Simulation summary

| crystal | space group | theory | result |
|---|---|---|---|
| trigonal CsBiTeO6 | P312 | DFT-r2SCAN | conduction-band effective mass 0.62 m0 |
| hexagonal PdAg | P-6m2 | DFT-r2SCAN | worst-axis resistivity scaling figure of merit ρ0 × λ 13.4 ×10⁻¹⁶ Ω m² |